Crystal  Space group  Theory  Electron effective mass m* [m_0]
RbKNaSb  F-43m  HSE06  0.12